NiPtF4 (#65), Cu_Ni center, 1-in-4 replacement | DFT-PBEsol | net spin magnetic moment per cell: 0.992 μ_B | largest local magnetic moment (spin contribution): 1.407 μ_B
LuCsS2 (#194), V_Lu⁰ center, supercell of 32 atoms | DFT-PBE (remark: doubtful) | net spin magnetic moment per cell: 2.987 μ_B | largest local magnetic moment (spin contribution): 0.350 μ_B
AlGaO3 (#161), Pb_Al center, 1-in-8 replacement | BLYP | net spin magnetic moment per cell: 0.926 μ_B | largest local magnetic moment (spin contribution): 0.245 μ_B
ordered Mg0.75Zn0.25O (#65), Sb_Mg center (site 1 of 2), 16.7% Sb doping, in-plane biaxial strain of -1%, (001) orientation (pseudocubic {110}) | DFT-PBE (remark: doubtful) | net spin magnetic moment per cell: 0.150 μ_B | largest local magnetic moment (spin contribution): 0.029 μ_B
ordered GaTe0.25Se0.75 (#156), Ga_Se⁰ center (site 2 of 3), supercell of 32 atoms | PBE+D3(BJ) (remark: doubtful: the moment doesn't fit the electron count, so bands are partly filled on this k-mesh) | net spin magnetic moment per cell: 0.667 μ_B | largest local magnetic moment (spin contribution): 0.091 μ_B
ordered W0.25Mo0.75Se0.25Te1.75 (#156), P_Te center (site 5 of 7), 1-in-28 replacement | r²SCAN+rVV10 (remark: doubtful) | net spin magnetic moment per cell: 0.125 μ_B | largest local magnetic moment (spin contribution): 0.016 μ_B
HfZr2S5Se (P3m1), As substituting for Se, 1 in 4 | optB86b-vdW (remark: doubtful: the moment doesn't fit the electron count, so bands are partly filled on this k-mesh) | net spin magnetic moment per cell: 0.549 μ_B | largest local magnetic moment (spin contribution): 0.118 μ_B
NaPSe2 (C2/m), neutral P-on-Se antisite (4-fold site), 32-atom cell | SCAN | net spin magnetic moment per cell: 1 μ_B | largest local magnetic moment (spin contribution): 0.143 μ_B
perovskite KMgF3 (Pm-3m), neutral K vacancy, 40-atom cell | AM05 (remark: doubtful) | net spin magnetic moment per cell: 0.012 μ_B | largest local magnetic moment (spin contribution): 0.001 μ_B
MgZnO2 (P4/mmm), Cu substituting for Zn, under -1.5% of biaxial strain in the (001) plane, 1 in 8 | DFT (LDA) | net spin magnetic moment per cell: 1 μ_B | largest local magnetic moment (spin contribution): 0.544 μ_B
pre-perovskite lead titanate, vanadium dopant on a Ti site, doped with 25% vanadium | PBEsol+U | net spin magnetic moment per cell: 0.999 μ_B | largest local magnetic moment (spin contribution): 1.029 μ_B
ordered Hf0.5Zr0.5O2 (#113), V_Hf⁰ center, supercell of 24 atoms | DFT-r2SCAN | net spin magnetic moment per cell: 4 μ_B | largest local magnetic moment (spin contribution): 0.862 μ_B